r2SCAN run on monoclinic hafnium dioxide [P21/c, monoclinic], F_i–H_i complex, net spin 1 μB at charge +1 and 0 μB at charge 0 (remark: this method missed its lab check) finished: (+/0) CTL above the VBM = 0.33 eV, (+/0) CTL below the CBM = 4.26 eV